According to LDA on r²SCAN+rVV10 geometries, an unsupported GaN(110) film (NaCl structure, Fm-3m, 10 cation layers) (2×2 cell, with 5 H2O taken up on each face per 50 Å² cell) (remark: not checked against measurements) has an energy relative to bulk wurtzite (P63mc) and isolated H2O at 0 K of 452.3 meV per cation and a parent-phase energy above bulk wurtzite (P63mc) of 872.5 meV per cation.